Computed values

According to r2SCAN meta-GGA, tetragonal Li4RuH5 (space group I4/m) has a first-step weight loss due to H2 release of 0.75 %. According to r2SCAN+rVV10, orthorhombic YNi2In (space group Pmma) has a bulk modulus B of 103 GPa.